According to PBE, Bi2RuFeO6 in R3, rhombohedral (-3% (0001) biaxial strain) has an ε⊥ (normal to the (0001) plane) of 4.855 %.